At the TASK level, beryllium phosphide in Ibam, No. 72 shows an excess of the minimum direct energy gap over E$_g$ (DFT, TASK functional) of 0.04 eV.
At the r2SCAN level, the (11-22) surface of W3MoRe2C6 in P-6 shows an E$_{surf}$ of 3.8 J m-2.
At the Meep, on r2SCAN with the gap of HSE06 level, Ba$_2$AgReN$_4$ in P2$_1$/m, No. 11 shows a WGP ER (λ = 193 nm) of 36.3 dB and a TM transmittance of the wire-grid polarizer at 193 nm of 27 %.
At the r2SCAN+U level, Li2CuTiO4 in C2/m shows a cell volume per atom of 10 Å³/atom.
According to r2SCAN, the (111) surface plane of Ra$_2$TiSnO$_6$ in Fm$\bar{3}$m, No. 225 (remark: may be polar) has an E$_{surf}$ of 1.9 J m-2.
At the r2SCAN level, NaIrO2 in R-3m shows an enthalpy of formation of -1.2 eV atom⁻¹.
At the r2SCAN+rVV10 level, InSn3GeTe5 in R3m shows a calculated band-gap energy of 0.0 eV.
According to r2SCANh, strontium cyanate in R3c, No. 161 has a calculated band-gap energy of 5.3 eV.
According to PBEsol, ordered Sn$_{0.5}$Ge$_{0.5}$C$_3$ in P6$_3$mc, No. 186 has a density ρ of 2.37 g/cc, a signed distance to the hull of all other phases (positive above) of 1368 meV atom⁻¹ and a DOS at E$_F$ of 0.14 per eV per atom.
At the r2SCAN+rVV10 level, LiGaGe$_2$Si$_5$As$_2$ in P3m1, No. 156 shows an enthalpy of formation of -0.1 eV atom⁻¹.
At the r2SCAN level, InO in P63/mmc shows a total magnetic moment per atom of 0.0 μ_B/atom.
According to r2SCAN, CsTlZrTe$_2$Se in P2$_1$/c, No. 14 has an elastic shear modulus of 5 GPa and a tensile modulus of 13.6 GPa.
According to r2SCAN+rVV10, the (011) surface plane of ordered NbI$_{2.5}$Br$_{0.5}$ in Pmmn, No. 59 has an E$_{surf}$ of 0.1 J m-2.
According to r2SCAN+rVV10, bismuth monotelluride in Fm$\bar{3}$m, No. 225 has a spin polarization P of the electric current (P < 0 for minority spin) of 0.00 %, an rms group velocity of electrons at the Fermi energy of 14.36 10⁵ m/s, a ħω_p (minimum over directions) of 10.37 eV, a resistivity–MFP product of 6.7 10⁻¹⁶ Ω m², a resistivity–mean free path product along the most favorable axis of 6.7 10⁻¹⁶ Ω m² and a resistivity scaling figure of merit ρ$_0$ × λ (worst axis) of 6.7 10⁻¹⁶ Ω m².
At the linear response in r2SCAN level, YB$_2$C$_2$ in Pbam, No. 55 (spin-orbit: if heavy) shows a λ$_{ep}$ (r2SCAN, with any SOC correction) of 0.35.
At the HSE06 level, 2H-tungsten diselenide shows a calculated band-gap energy of 1.5 eV. In experiments on it, the band gap is 1.2 eV (2H, bulk, indirect).